Simulation summary

* monoclinic Au2ZnGa8 in C2/m: r2SCAN meta-GGA ε2^inter(0.5 eV) 127, ε2^inter(0.75 eV) 82, ε2^inter(1 eV) 62, ε2^inter(1.25 eV) 54, ε2^inter(1.5 eV) 46, ε2^inter(2 eV) 33
* La2RuIrGe4 in Amm2: r2SCAN meta-GGA ε2^inter(3 eV) 10, ε2^inter(5 eV) 9.5
* cubic RhPdZnGa in F-43m: r2SCAN meta-GGA ε2^inter(3 eV) 8.9, ε2^inter(5 eV) 5.2
* FeCo8 in I4/mmm: r2SCAN meta-GGA ε2^inter(0.5 eV) 52, ε2^inter(0.75 eV) 30, ε2^inter(1 eV) 24, ε2^inter(1.25 eV) 21, ε2^inter(1.5 eV) 22, ε2^inter(2 eV) 22
* tetragonal Gd2RuPt in P4/mmm: r2SCAN meta-GGA ε2^inter(0.5 eV) 80, ε2^inter(0.75 eV) 55, ε2^inter(1 eV) 40, ε2^inter(1.25 eV) 32, ε2^inter(1.5 eV) 25, ε2^inter(2 eV) 20
* orthorhombic Y3Ni2Ge2 in Immm: r2SCAN meta-GGA ε2^inter(3 eV) 9.2, ε2^inter(5 eV) 7.9
* orthorhombic La4AgAuN in Cmcm: r2SCAN meta-GGA ε2^inter(3 eV) 6.5, ε2^inter(5 eV) 6.6
* monoclinic Sr2Zn2Ga3 in C2/m: r2SCAN meta-GGA ε2^inter(3 eV) 10, ε2^inter(5 eV) 5.1
* orthorhombic Ti6MnFe5 in Cmmm: r2SCAN meta-GGA ε2^inter(3 eV) 30, ε2^inter(5 eV) 10
* Sr2Ag4GaAl3 in P-4m2: r2SCAN meta-GGA ε2^inter(3 eV) 3.6, ε2^inter(5 eV) 4.0
* LaYRu4P4 in P4/mmm: r2SCAN meta-GGA ε2^inter(0.5 eV) 31, ε2^inter(0.75 eV) 22, ε2^inter(1 eV) 21, ε2^inter(1.25 eV) 15, ε2^inter(1.5 eV) 13, ε2^inter(2 eV) 12
* tetragonal Ti4MnPd in P4/mmm: r2SCAN meta-GGA ε2^inter(3 eV) 14, ε2^inter(5 eV) 10
* tetragonal Sr2Pt4CuAs3 in P-4m2: r2SCAN meta-GGA ε2^inter(0.5 eV) 32, ε2^inter(0.75 eV) 18, ε2^inter(1 eV) 16, ε2^inter(1.25 eV) 15, ε2^inter(1.5 eV) 16, ε2^inter(2 eV) 16
* orthorhombic Cu6InAl in Pmm2: r2SCAN meta-GGA ε2^inter(0.5 eV) 47, ε2^inter(0.75 eV) 34, ε2^inter(1 eV) 17, ε2^inter(1.25 eV) 9.2, ε2^inter(1.5 eV) 5.7, ε2^inter(2 eV) 3.0
* rhombohedral Sc4CoCu2Zn in R-3m: r2SCAN meta-GGA ε2^inter(3 eV) 9.3, ε2^inter(5 eV) 7.3
* hexagonal LaMg4Cu in P-62m: r2SCAN meta-GGA ε2^inter(3 eV) 8.5, ε2^inter(5 eV) 3.9